Computed values

Sr2Y2Ge2O (I4/mmm) was studied in r²SCAN, where its nearest neighbours (Y–O) equals 2.32 Å, its nearest neighbours (Sr–O) equals 2.90 Å and its nearest neighbours (Y–Ge) equals 3.09 Å.
Ba2AcSbO6 (C2/m) was studied in r²SCAN, where its distance to the next valence band equals 0.02 eV.
Mg2MnGa3 intermetallic (Cmcm) was studied in r²SCAN, where its quadrupole coupling size (Mn) equals 15.7 MHz and its highest NQR line (Mn) equals 4.32 MHz.
Within r²SCAN, NASICON-type Na4Zr2Ge3O12 is found to have a r2SCAN gap without the coupling of 4.52 eV.
Within r²SCAN, V4CrAl3 (Pmmn) is found to have a nearest neighbours (V–V) of 2.51 Å, a nearest neighbours (V–Al) of 2.64 Å and a nearest neighbours (V–Cr) of 2.65 Å.
Within r²SCAN, FeRh2Ir (Cmmm) is found to have a states at the Fermi level per eV per atom of its element (Fe 3d) of 0.71, a states at the Fermi level per eV per atom of its element (Rh 4d) of 0.75 and a states at the Fermi level per eV per atom of its element (Ir 5d) of 0.95.
TaOBrCl2 (C2/m) was studied in r2SCAN+rVV10, where its quadrupole coupling size (O) equals 0.404 MHz, its highest NQR line (O) equals 0.118 MHz, its field gradient Vzz (Br) equals 17.3 ×10²¹ V/m², its field gradient's asymmetry (Br) equals 0.68, its quadrupole coupling size (Br) equals 129 MHz and its highest NQR line (Br) equals 69.5 MHz.
Y8P3Te3Se (R-3m) was studied in r2SCAN+rVV10, where its unscreened plasma energy of free electrons equals 2.30 eV, its least unscreened plasma energy over polarisations equals 1.55 eV, its lowest plasmon equals 16.09 eV, its sunlight absorbed by an opaque piece equals 58 %, its daylight through a 10 nm film equals 55 % and its width of hyperbolic range equals 0.00 eV.
Mo4SiB (P4/mcc) was studied in r²SCAN, where its colour CIELAB (L*) equals 80, its colour CIELAB (a*) equals 1, its colour CIELAB (b*) equals 3 and its colour CIELAB (C*) equals 3.
Within r²SCAN, barium platinum tungsten oxide (BaPtWO6) (P312) is found to have an elastic constant (C11) of 187 GPa, an elastic constant (C12) of 109 GPa, an elastic constant (C13) of 64.3 GPa, an elastic constant (C33) of 105 GPa, an elastic constant (C44) of 33.5 GPa and an elastic constant (C15) of -13.0 GPa.
Within r2SCAN+rVV10, Ra(OH)At·4H2O (P-1) is found to have a nearest neighbours (O–H) of 0.97 Å, a nearest neighbours (H–At) of 2.69 Å and a nearest neighbours (Ra–O) of 2.83 Å.
yttrium chromium platinum germanide (Y2CrPt4Ge3) (P-4m2) was studied in r²SCAN, where its log moment slope with log volume equals 0.81 and its hydrostatic bulk modulus equals 138 GPa.